Computed values

formula  case  method  remark  zero phonon line (electron capture at charge 0) [eV]  relaxation energy (electron capture at charge 0) [eV]  mean phonon energy (electron capture at charge 0) [meV]  classical barrier to nonradiative capture (electron capture at charge 0) [eV]  emission peak if radiative (electron capture at charge 0) [eV]  emission width at 300 K (electron capture at charge 0) [eV]
CuAu-ordered GaAlAs2  barium replacing gallium, an ordered alloy  DD-RSH-CAM  a charge may not be stable; this method missed its lab check on levels  1.26  0.26  21  0.99  1.01  0.28